First-principles data

We ran revTPSS on Ca3Al3Si2NbO14 in P321 and found that its volume per atom is 12.0 Å3/atom. When Nb2TaAl in P4/mmm is calculated with WC, the C13 is 123.9 GPa, the C33 is 263.7 GPa, the C44 is 68.13 GPa, the Poisson's ratio νH in the Hill approximation is 0.326, the vL (polycrystal) is 5.259 km/s and the polycrystalline shear wave velocity is 2.670 km/s. We ran DFT (r2SCAN) on Ba2HfSe4 in P2_1/m (shear strain of +1.12% between the [100] and [010] directions) (remark: doubtful) and found that its harmonic mean of the directional hole effective masses is 1.386 mₑ. When Pd2CuIn in P4/mmm is calculated with DFT (r2SCAN), the ρ is 10.65 g/cm³, the average nearest-neighbor distance is 2.747 Å, the unit-cell parameter a is 4.056 Å, the unit cell dimension c is 3.707 Å and the ⟨dNN⟩ (Cu site, 12-fold coordination) is 2.787 Å.